First-principles data

compound, space group, case, theory, remark, result, expt.
Ag2TlBiCl6, R3, -, GGA-PBEsol, -, V/N 27.2 Å^3/atom, -
Bi1 S2 Sc1, P1, -, PET-MAD-S 1.6 (machine-learned potential), doubtful, formation energy -1.46 eV atom⁻¹, -
Au1 Nb1 Ti2, Fm-3m, -, GGA-PBEsol, -, Debye temperature from elastic constants 342.1 K, -
Mn1 Pt5, Cmmm, -2% equibiaxial strain in (010), HISS, -, average DOS within approximately ±0.2 eV of the Fermi level 0.338 states/eV per atom; electron spin polarization in an energy window around E_F -2.95 %; maximum local spin moment 4.404 Bohr magnetons; elastic strain energy 10.62 meV per atom; average in-plane stress (σ_xx + σ_yy)/2 (tensile > 0) -6.290 GPa, -
Ba1 In4 O8 Sr1, Pm, -, LDA, doubtful: it includes the strain energy of another functional's geometry, formation energy -2.24 eV atom⁻¹, -
Hf1 Zn3 Zr4, P4/mmm, -, PET-OMat-S (machine-learned potential), -, V/N 19.8 Å^3/atom, -
Ba2LaNbO6, R-3, -, B3LYP+SOC, -, calculated minimum direct energy gap 5.087 eV, -
Mo4 Nb1 V1, P-3m1, -, HSEsol, doubtful, average DOS within approximately ±0.2 eV of the Fermi level 0.444 states/eV per atom, -
Al2 Cu1 P1 Se2, I-4m2, -, GGA-PBEsol, -, formation energy -0.58 eV atom⁻¹, -
Cr1 Na1 S4 Ti1, Cm, at 2.5 GPa, HISS, -, magnetic moment 0.43 μ_B/atom, -
BaLaZn4, P6/mmm, -, SG4, -, lowest Γ-point phonon frequency excluding acoustic modes (imaginary reported as negative) 45.79 cm⁻¹, -
SrYZn2Ga2, P-3m1, -, GGA-PBEsol, -, elastic stiffness constant C33 77.13 GPa; elastic stiffness constant C44 32.23 GPa; direction-averaged ω_p 3.859 eV; intraband plasma energy for polarisation parallel to the basal plane 4.122 eV; Drude plasma energy ħω_p along the c axis 3.269 eV; orientation-averaged ρλ product 19.46 10⁻¹⁶ Ω m², -
Cl2 F1 Lu1, C2/c, at 8 GPa, r²SCAN, -, unit-cell parameter a 8.563 Å; b lattice parameter 5.388 Å; length of lattice vector c 6.584 Å; crystal density 6.226 g/cc; average nearest-neighbor distance 2.374 Å; shortest bond length from Cl to its first coordination sphere 2.656 Å, -
In1 Pd3, Pm-3m, -, optB88-vdW, -, lowest Γ-point phonon frequency excluding acoustic modes (imaginary reported as negative) 112.5 cm⁻¹, -
Ga2Al3P2Sb3, R3m, at 1.5 GPa, GGA-PBEsol, -, lowest Γ-point phonon frequency excluding acoustic modes (imaginary reported as negative) 34.32 cm⁻¹, -
Br3 Cl2 In2 Tl3, Cm, -, PET-MAD-S 1.6 (machine-learned potential), -, VRH shear modulus G 5.21 GPa; VRH-averaged elastic modulus E 14.35 GPa; Γ-point frequency of the computational cell's topmost phonon branch 125.6 cm⁻¹; ν (Hill average) 0.377; v_L (polycrystal) 2.196 km/s; shear sound speed (polycrystalline) 0.977 km/s, -
Cd1 S1, R3m, -, r²SCAN, -, lowest Γ-point phonon frequency excluding acoustic modes (imaginary reported as negative) 33.87 cm⁻¹; mean electronic dielectric constant ε_∞ 5.448; long-wavelength refractive index n_∞ averaged over polarisation directions 2.334, "Cd1 S1 (P63mc): electronic permittivity = 5.2, refractive index = 2.5 (average index)"
Cd2HfO4, C2/m, "+2.25% biaxial strain in the (001) plane, other dimensions held", HSE, -, calculated minimum direct energy gap 3.068 eV; elastic strain energy 8.136 meV per atom; average in-plane stress (σ_xx + σ_yy)/2 (tensile > 0) 3.963 GPa, -
InAl4P5, I-4, -, LDA, without LO-TO splitting, highest phonon wavenumber at q = 0 (without LO–TO splitting) 445 cm⁻¹, -
S1 Y4, R-3m, -, MACE-MPA-0 (machine-learned potential), without LO-TO splitting, highest phonon wavenumber at q = 0 (without LO–TO splitting) 274 cm⁻¹, -
Br2 Cl4 Cs2 Sn1, C2/m, -, r²SCAN+D3(BJ), -, CBM effective mass 0.69 m_0, -
Au2 Hf1 Mg1, P4/mmm, -, r²SCAN, -, formation energy -0.54 eV atom⁻¹, -
ScGaAl2N4, P3m1, "+1% uniaxial strain along [0001], other dimensions held", HSE, -, calculated minimum direct energy gap 4.258 eV, -
Cs1 Pb1 Sb1, R3m, -, LDA, -, elastic stiffness constant C13 16.93 GPa; elastic stiffness constant C33 36.27 GPa; elastic stiffness constant C44 14.80 GPa; ν (Hill average) 0.301; v_L (polycrystal) 2.490 km/s; shear sound speed (polycrystalline) 1.328 km/s, -
Au4 Ba2 Ga1 In2 Zn1, C222, +2% equibiaxial strain in (001), HSE, -, V/N 25.3 Å^3/atom, -
Cu3 Pd1, I4/mmm, -, r²SCAN, -, resistivity ρ at 300 K 2.2 μΩ cm, -
Ir2 Ni1, Immm, -, HSE, -, average DOS within approximately ±0.2 eV of the Fermi level 0.751 states/eV per atom; mean Fermi speed 5.506 10⁵ m/s, -
YGaF6, R-3, -, PET-MAD-S 1.6 (machine-learned potential), without LO-TO splitting, highest phonon wavenumber at q = 0 (without LO–TO splitting) 605 cm⁻¹, -
Mg2 S1 Se3, Pm, -, r²SCAN, -, formation energy -0.90 eV atom⁻¹, -
Ba1 Mg2 S3, Immm, -, HSE, -, unit-cell parameter a 4.089 Å; b lattice parameter 5.198 Å; length of lattice vector c 12.96 Å; crystal density 3.400 g/cc; average nearest-neighbor distance 2.614 Å, -
B1 Cu1 Hg2 S4, I-4, -0.75% [100] uniaxial strain, PET-OMat-S (machine-learned potential), -, V/N 19.6 Å^3/atom, -
Ba2 Mg1 S3, P-3m1, -, PET-OMat-S (machine-learned potential), -, V/N 27.8 Å^3/atom, -